Calculated properties

formula	system	functional	remark	result
Mo substituting for one Si atom at a depth of 4.5 Å in Si-terminated IrSi(011)	axes b < a < c	BEEF-vdW on rescaled rev-vdW-DF2 geometries	the same calculation in rev-vdW-DF2 missed its lab check on pure metals; a whole plane shifted sideways, so it may depend on the slab's size	substitution energy E_sub (Mo on the Si site, elemental solid reference states) 2.26 eV
Si-terminated tetragonal WSi2(112) surface with one Si atom at 0.5 Å depth replaced by In	-	r2SCAN+rVV10 on rescaled rev-vdW-DF2 geometries	the same calculation in rev-vdW-DF2 missed its lab check on pure metals	substitution energy of In for Si (In referenced to gas-phase InH3 minus 3/2 H2, Si to solid Si) -1.80 eV; segregation energy relative to the equivalent site 4.4 Å below the surface (negative if this site is favored) -2.13 eV
Zn in place of one W atom 1.5 Å below the W(100) surface	-	rev-vdW-DF2	this method missed its lab check on pure metals	substitution energy E_sub (Zn on the W site, elemental solid reference states) 1.28 eV; segregation energy relative to the equivalent site 4.6 Å below the surface (negative if this site is favored) -0.16 eV
Mo_Ru in Ru(10-11) (site depth 2.3 Å)	-	RPBE on rescaled rev-vdW-DF2 geometries	the same calculation in rev-vdW-DF2 missed its lab check on pure metals	substitution energy E_sub (Mo on the Ru site, elemental solid reference states) -0.51 eV; segregation energy relative to the equivalent site 4.4 Å below the surface (negative if this site is favored) -0.25 eV
N in place of one Nb atom 4.1 Å below the Si-terminated NbSi2(10-12) surface	N relaxes off the site	r2SCAN+rVV10 on rescaled rev-vdW-DF2 geometries	the same calculation in rev-vdW-DF2 missed its lab check on pure metals	substitution energy of N for Nb (N referenced to gas-phase NH3 minus 3/2 H2, Nb to solid Nb) 5.39 eV
Mo_Ta in a-Ru50Ta50	mean over sites	RPBE on r2SCAN geometries	not checked against measurements; a learned potential made the glass; only 2 sites gave a value	substitution energy relative to bulk Mo and bulk Ta 0.50 eV
Si/Ti-terminated TiSi(210) with one Si atom 3.4 Å below the surface replaced by Al	axes b < c < a	RPBE on rescaled rev-vdW-DF2 geometries	the same calculation in rev-vdW-DF2 missed its lab check on pure metals	substitution energy E_sub (Al on the Si site, elemental solid reference states) 0.98 eV; segregation energy relative to the equivalent site 5.0 Å below the surface (negative if this site is favored) 0.09 eV
one Mo atom filling a single Si vacancy in the top atomic layer of the Si-terminated (110) facet of Mo3Si	-	rev-vdW-DF2	this method missed its lab check on pure metals	substitution energy E_sub (Mo on the Si site, elemental solid reference states) 2.67 eV; segregation energy relative to the equivalent site 3.2 Å below the surface (negative if this site is favored) 0.58 eV
N substituting for one Al atom at a depth of 4.0 Å in Al-terminated Al3Ti(110)	N relaxes off the site	BEEF-vdW on rescaled rev-vdW-DF2 geometries	the same calculation in rev-vdW-DF2 missed its lab check on pure metals	substitution energy of N for Al (N referenced to gas-phase NH3 minus 3/2 H2, Al to solid Al) 1.40 eV
Na_W in a-W4N	mean over sites	PBEsol on r2SCAN geometries	not checked against measurements; a learned potential made the glass	substitution energy relative to bulk Na and bulk W 2.99 eV
Mo_Ti defect 1.0 Å beneath the Si-terminated (111) surface of C54-TiSi2	axes a < b < c	RPBE on rescaled rev-vdW-DF2 geometries	the same calculation in rev-vdW-DF2 missed its lab check on pure metals; the clean surface is partly reconstructed	substitution energy E_sub (Mo on the Ti site, elemental solid reference states) 0.26 eV; segregation energy relative to the equivalent site 4.7 Å below the surface (negative if this site is favored) -0.03 eV
Ru in place of one Ir atom 0.7 Å below the stepped Ir(211) surface	-	RPBE on rescaled rev-vdW-DF2 geometries	the same calculation in rev-vdW-DF2 missed its lab check on pure metals	substitution energy E_sub (Ru on the Ir site, elemental solid reference states) 0.05 eV; segregation energy relative to the equivalent site 4.6 Å below the surface (negative if this site is favored) 0.22 eV